crystal & symmetry & system & theory & remark & result \\
\hline
amorphous Ga2O3 & - & Ga atom (bonded to 4 O at 1.83 to 1.89 Å) (the lower in coupling of 2 such), defect-free, quenched sample 2 & LAK on r2SCAN geometries & such values missed their lab check; a learned potential made the glass & gallium-71 quadrupolar coupling C_Q 11.6 MHz \\
Ru(OH)(ad) + H(ad) → Ru(ad) + H$_{2}$O(ad) on Ru(0001) & - & - & r2SCAN+rVV10//rev-vdW-DF2 & the same calculation in rev-vdW-DF2 missed its lab check; the saddle is only one stage's, and another may be higher; DFT didn't follow the whole path & E$_{TS}$ − E$_{IS}$, with the reactants adsorbed separately as the initial state 1.59 eV \\
substitutional N on the O site in amorphous In-Ga-O (In:Ga = 1:2) & - & O position with first-shell Ga at 1.81, 1.86 Å and In at 2.06 Å in the undefected host, E$_{F}$ at the CB minimum, (1/2)N$_{2}$ and (1/2)O$_{2}$ as energy references & hybrid DFT (HSE06) & a learned potential made the glass; not checked against measurements, and a related check on crystals missed; one site in one model & formation energy of the defect in the +1 charge state 5.90 eV; formation energy of the defect in the -1 charge state 3.99 eV \\
aqueous-phase Si–N bond breaking by HF in silicon nitride modeled by the Si(NH$_{2}$)(OH)$_{2}$-NHSiH$_{3}$ cluster & - & associative attack at 1 molar etchant, with 3 more water molecules included explicitly & r2SCAN-D4/SMD//B3LYP-D4 & this method missed its lab check; probably overstates the barrier, as another protonated group would leave first; ωB97M-V's Si-N barriers are far below those from measured etch rates & ΔG‡ at 25 °C (maximum rise in G from the reactants or any prior minimum) 45.2 kJ mol⁻¹; log10 k (Eyring, per bond, k in s⁻¹, 25 °C, 1 M etchant) 4.9 \\
amorphous indium zinc oxide with an atomic In:Zn ratio of 1:2 & - & Zn atom (bonded to 3 O; to 4 O without the defect; 2.56 Å from the defect) at an O vacancy (charge 0; the missing O was bonded to 1 In and 3 Zn; nearest metals In at 1.9 Å, Zn at 2.0 Å, Zn at 2.5 Å, Zn at 2.6 Å and Zn at 3.3 Å) & LAK on r2SCAN geometries & such values missed their lab check; a learned potential made the glass; the structure isn't a minimum in HSE06; includes a lasting rearrangement of the glass & ⁶⁷Zn C_Q 56.7 MHz \\
TaBr* + H* → Ta* + HBr* on TaSi$_{2}$ (10$\bar{1}$2), Si-terminated surface & - & - & rev-vdW-DF2 & the saddle is mainly another motion than the bond's breaking & d(Ta–Br) at the transition state for the bond being cleaved 4.81 Å; forming Br-H bond distance at the TS 1.45 Å; TS imaginary mode frequency with a frozen slab (absolute value) 110 cm^-1; net QTAIM charge on the adsorbate in the transition state 0.54 e; ZPVE correction to the forward barrier height -0.04 eV \\
monoclinic YAl$_{3}$N$_{4}$ & Cm & Ta$_\text{Al}$ center, chemically ordered alloy, 2a site, 4 N neighbors, mean bond length 1.95 Å & DD-RSH-CAM & spin-orbit coupling matters here, and is left out; less sure for a partly filled d or f shell; a charge may not be stable & transition level ε(1-/0) measured from the VBM 4.19 eV; transition level ε(1-/0) measured down from the CBM 0.08 eV \\
the gas-phase dissociative ionization e⁻ + CoCp(C2H4) → CoCp + C2H4⁺ + 2 e⁻ & - & - & B2GP-PLYP-D3(BJ)//ωB97X-D3(BJ) & not checked against measurements; spin-contaminated & thermochemical threshold E$_{th}$(0 K) 11.62 eV \\
gas-phase ion-pair formation e⁻ + AlMe(NEtMe) → AlMe⁺ + NEtMe⁻ + e⁻ & - & - & r2SCAN-D4//ωB97X-D3(BJ) & not checked against measurements & thermochemical threshold E$_{th}$(0 K) 9.51 eV \\
gas-phase dissociative electron attachment e⁻ + AgMe → Ag + CH3⁻ & - & - & r2SCAN-D4//ωB97X-D3(BJ) & not checked against measurements & thermochemical threshold E$_{th}$(0 K) 1.86 eV \\
antisite Al (Ta site, 1.3 Å deep) in Al-terminated Al$_{3}$Ta(110) & - & - & rev-vdW-DF2 & - & height of Al relative to the top atomic plane of the clean surface -0.71 Å; off-centre displacement of the aluminum atom 0.55 Å; shortest distance from the Al atom to another Al atom 2.73 Å; net Bader charge of Al 0.04 e; largest host-lattice atomic displacement u$_{max}$ 0.21 Å \\
p(2×1)-O/Mo(110) (0.5 ML, threefold hollow) & - & C atom (bonded to 2 H, C and Zn, and to Mo of the surface) of intact adsorbed ZnEt2, at a coverage of 0.89/nm² & r2SCAN+rVV10 & at best metastable, as a reacted form is lower & shortest C–H bond length 1.10 Å; max. C-H bond distance 1.12 Å; bond length d(C-C) 1.52 Å; interatomic distance between bonded C and Zn atoms 2.06 Å; carbon–molybdenum bond distance to the surface 2.56 Å; height relative to the topmost heavy atom of the surface before adsorption 1.5 Å \\
amorphous HfO$_{2}$ with 6.7×10¹⁴ OH/cm² & - & reaction O-H* + SiMe(NMe2)3 → O-SiMe(NMe2)2* + HNMe2 (SiMe(NMe2)3 = tris(dimethylamino)(methyl)silane), A = 1.19 nm² per cell & optB88-vdW//r2SCAN+rVV10 & not checked against measurements; one patch of a glass that a learned potential made & reaction energy before product desorption, relative to the separated reactants -1.77 eV; ΔE$_{r}$ for non-interacting reactants going to non-interacting products -1.12 eV; ΔE$_{r}$ for non-interacting reactants going to non-interacting products, with the surface annealed -1.25 eV; desorption energy of the gaseous by-product 0.65 eV \\
the gas-phase reaction WCl5 + HOSiH2OSiH2OH → W(OSiH2OSiH2OH)Cl4 + HCl & - & path: proton relay through the neighboring OH; second reactant: a molecular model of a pair of neighbouring silanols; surface modeled: silica & ωB97M-V//ωB97X-D3(BJ) & - & Eckart tunnelling factor κ at 100 °C for the highest TS 1; Eckart tunnelling factor κ at 200 °C for the highest TS 1; Eckart tunnelling factor κ at 300 °C for the highest TS 1; Eckart tunnelling factor κ at 400 °C for the highest TS 1 \\
Sc–N bond cleavage in Sc(OH)$_{2}$(H$_{2}$O)-NHSc(OH)$_{2}$(H$_{2}$O) (a cluster model of ScN) by HF in aqueous solution & - & 1 M etchant, 3 more waters treated explicitly, bond from the metal to the incoming group forms first & ωB97M-V/SMD//B3LYP-D4 & this method missed its lab check; the change with temperature is unreliable; the metal has fewer neighbors than in many solids, so may react far more easily than its film; the metal may hold too few waters; ωB97M-V's barriers on metals are below measured ones; forms with a further bridge, which can be much lower, were left out & ΔG‡ at 80 °C (maximum rise in G from the reactants or any prior minimum) 68.4 kJ mol⁻¹; log10 k (Eyring, per bond, k in s⁻¹, 80 °C, 1 M etchant) 2.8 \\
OOH/Ir(111) adsorption system & - & - & rev-vdW-DF2 & this method missed its lab check; some starts fell apart, so it may be short-lived & formation energy w.r.t. H$_{2}$O(g) + H$_{2}$(g) 3.24 eV \\
wurtzite gallium mononitride & P6$_{3}$mc & O$_\text{N}$-V$_\text{Ga}$ pair, charge -1, spin 1/2, about C1 symmetry, nucleus: Ga with 4 N at 1.92 to 1.96 Å, 1.92 Å from the atom with the most spin & r2SCAN on HSE06 geometries & - & ⁶⁹Ga quadrupole coupling constant 13.4 MHz; Voronoi spin population of the atom -0.007 electrons \\
gas-phase protolysis Mo(CH2CHCH2)Cp(CO)2 + N2H4 → Mo(CH2CHCH2)(NH2NH)(CO)2 + CpH & - & - & transition-state theory with Eckart tunneling on r2SCAN-D4//ωB97X-D3(BJ) & the same calculation in ωB97M-V missed its lab check on rates & log₁₀[k$_{∞}$(100 °C)/(cm³ molec⁻¹ s⁻¹)] -30.6; log₁₀[k$_{∞}$(200 °C)/(cm³ molec⁻¹ s⁻¹)] -27.2; log₁₀[k$_{∞}$(300 °C)/(cm³ molec⁻¹ s⁻¹)] -25.0; log₁₀[k$_{∞}$(400 °C)/(cm³ molec⁻¹ s⁻¹)] -23.4 \\
the reactant complex of the gas-phase abstraction AlH(CH3)2 + Cl → AlH(CH2)(CH3) + HCl & - & doublet & ωB97M-V//ωB97X-D3(BJ) & not checked against measurements & enthalpy relative to the separated reactants at 298 K -191.1 kJ mol⁻¹ \\
bare platinum(111) & - & reaction Hf(OtBu)4 → C16H35HfO4* + H* (by C-H scission; Hf(OtBu)4 = tetrakis(tert-butoxo)hafnium), 10 Pa gas pressure, 1.67 nm² cell & transition-state theory on optB88-vdW//r2SCAN+rVV10 & r2SCAN+rVV10 missed its lab check on sticking probabilities; assumes that the H is carried off; its electronic state is in doubt & log10 of net reaction events per site per second at 150 °C, disregarding competing reactions 3.8; log10 of net reaction events per site per second at 250 °C, disregarding competing reactions 4.0; log10 of net reaction events per site per second at 350 °C, disregarding competing reactions 4.0; log10 of net reaction events per site per second at 450 °C, disregarding competing reactions 3.9 \\
the aqueous equilibrium [B(OH)4]⁻ + C4H6O6 ⇌ [B(C4H4O6)(OH)2]⁻ + 2 H2O & - & ligand, in any protonation state: L-tartrate & ωB97M-V/SMD//B3LYP-D4 with 12 explicit outer waters plus a DLPNO-CCSD(T) correction found without them & not checked against measurements, and ωB97M-V/SMD's mean absolute error on binding constants is 1.8 log units & log10(K$_{eq}$) at T = 25 °C 8.3 \\
rhombohedral ZnInGaO$_{4}$ (IGZO) & R3m & Li$_\text{i}$ center & r2SCAN with HSE06 band edges + a hydrogenic model with r2SCAN's band mass & a lower state may be missing; the host's gap may be too narrow & transition level ε(0/1+) measured from the VBM 3.00 eV; transition level ε(0/1+) measured down from the CBM 0.03 eV \\
the gas-phase protolysis Ti(N(CH3)2)4 + NH3 → Ti(N(CH3)2)3(NH2) + HN(CH3)2 & - & - & PW6B95-D3(BJ)//ωB97X-D3(BJ) & the same calculation in ωB97M-V missed its lab check on activation energies & enthalpic barrier at 298 K from infinitely separated reactants along the singlet reaction path 51.3 kJ mol⁻¹ \\
gaseous GeF2(NH2)2 & - & name: diaminodifluorogermane & PBE0-D3(BJ)//ωB97X-D3(BJ) & not checked against measurements & IE_v 10.51 eV; IE_ad 9.78 eV; electron affinity (adiabatic) 0.19 eV; vertical detachment energy of the anion 2.44 eV \\